According to r²SCAN, Zr3Pd4Sb4 [I-42m, #121] has a formation energy of -0.8 eV per atom. According to HSE, RuPdPt6Ge4 [Pm, #6] (remark: doubtful: it includes the strain energy of another functional's geometry) has a formation energy of -0.5 eV per atom. At the r2SCAN+rVV10 level, NiMn2NbO6 [P1, #1] shows a formation energy of -2.2 eV per atom. At the r2SCAN-L level, Hf6RuTeSe [P-6, #174] shows a formation energy of -0.5 eV per atom. According to LAK, Zr2CrAg [P4/mmm] (remark: doubtful: it includes the strain energy of another functional's geometry) has a formation energy of 0.3 eV per atom. At the optPBE-vdW level, pyrochlore-type scandium disilicate (remark: doubtful: it includes the strain energy of another functional's geometry) shows a formation energy of -3.3 eV per atom. According to r2SCAN+rVV10, Hf4ZrSe8Te2 [P3m1] has a formation energy of -1.4 eV per atom. At the SevenNet-0 (machine-learned potential) level, D022 trinickel aluminide shows a formation energy of -0.4 eV per atom. As measured, Ni3Al (Cu3Au type, Pm-3m) has a formation enthalpy of -37.6 kcal/mol. According to MS-PBEl, Pd3Pt3NiSn [Amm2, #38] (remark: doubtful: it includes the strain energy of another functional's geometry) has a formation energy of -0.2 eV per atom. According to RPA@r2SCAN, MgCd3O4 [Cmmm] (Immm order) has a formation energy of -1.7 eV per atom. According to HSE, HgTlAsSe [R3m, #160] (remark: doubtful: it includes the strain energy of another functional's geometry) has a formation energy of -0.1 eV per atom. At the r2SCAN-L level, CaIn2GeO6 [R3, #146] (ordered, space group R3, 60% unlike pairs) (remark: doubtful: it includes the strain energy of another functional's geometry) shows a formation energy of -2.0 eV per atom. According to r2SCAN+D3(BJ), HfPtTe4 [P1] has a formation energy of -0.6 eV per atom. According to vdW-DF, InGaAl2N3P [Ima2, #46] (remark: doubtful: it includes the strain energy of another functional's geometry) has a formation energy of -0.6 eV per atom. At the GGA-PBEsol level, CrFeCo4Al2 [R-3m, #166] shows a formation energy of -0.3 eV per atom. According to HSE, MgPb2ZnTe4 [Pmm2, #25] has a formation energy of -0.5 eV per atom. At the r²SCAN level, Sc6AlN7 [I4/mmm, #139] shows a formation energy of -2.1 eV per atom. According to HSE, Pb4GeSe3Te2 [R-3m, #166] has a formation energy of -0.4 eV per atom. At the LDA level, W4AuGeC2 [P-6m2, #187] shows a formation energy of 0.1 eV per atom. According to rVV10, HfTaS2Se2 [P-3m1, #164] has a formation energy of -1.2 eV per atom. At the MACE-MPA-0 (machine-learned potential) level, CaMgTi2O6 [Pmn2_1, #31] shows a formation energy of -3.1 eV per atom. At the HSE level, CuFeBr2I2 [P1, #1] shows a formation energy of -0.7 eV per atom. According to LAK, Pd3TeSe5 [R3, #146] (remark: doubtful: it includes the strain energy of another functional's geometry) has a formation energy of -0.2 eV per atom. At the PET-OMat-S (machine-learned potential) level, BeSiAs2 [Amm2, #38] shows a formation energy of -0.1 eV per atom. At the LAK level, MgTaCo2 [Fm-3m] shows a formation energy of 0.0 eV per atom. At the GGA-PBEsol level, Mn2Ni3 [I4/mmm] (remark: not the ground state; doubtful: it relaxed to a cell whose proportions differ from the given one's by over 8%) shows a formation energy of 0.0 eV per atom. According to revTPSS, SrNiTeO6 [P312] (remark: doubtful: it includes the strain energy of another functional's geometry) has a formation energy of -1.5 eV per atom. At the LDA level, FeCo3Ni2 [Amm2, #38] (remark: doubtful: it includes the strain energy of another functional's geometry) shows a formation energy of 0.0 eV per atom. According to PET-OMAD-S (machine-learned potential), HfTiSnS6 [P3m1, #156] (remark: doubtful: it includes the strain energy of another functional's geometry) has a formation energy of -1.1 eV per atom. According to PBEsol+D3, BaSrSn4O6 [Amm2, #38] (remark: doubtful: it includes the strain energy of another functional's geometry) has a formation energy of -1.9 eV per atom. At the PET-OMat-S (machine-learned potential) level, Ca2CuGa3Al4 [P-4m2] shows a formation energy of -0.3 eV per atom. According to HSE, Na2Ge2Se5 [P2_1/c, #14] has a formation energy of -0.7 eV per atom.